Calculated properties

Formula, System, Functional, Remark, Polar displacement of the cations relative to the anions in the film's middle (in-plane magnitude) [Å], Polar displacement of the cations relative to the anions in the film's middle (out-of-plane magnitude) [Å]
unsupported (100) nanosheet comprising 6 cationic layers of orthorhombic Pbcn-ZrO2, "pristine surface, indexed using lattice parameters 5.0, 5.6 and 5.2 Å", r2SCAN+rVV10, not checked against measurements; the Pbcn crystal isn't quite a minimum; it may have no barrier to the lower form; only metastable, 0.188, 0.013
"freestanding Hf0.5Zr0.5O2 membrane with (-101) faces and 8 cation layers, derived from the monoclinic P21/c polymorph", "layer-by-layer Hf/Zr alternation, 3 O-to-NH substitution(s) per surface in a 35 Å² cell", r2SCAN+rVV10, not checked against measurements, 0.059, 0.000